DFT results

Si2GeSn [Fmm2], (010) surface, 14.5 Å film, hydrogen-capped by HSE06 → ionization potential 4.59 eV
Bi₃Se₃O [P6₃/m] by HISS (remark: doubtful) → DOS within ~0.4 eV of E_F 0.257 states/eV per atom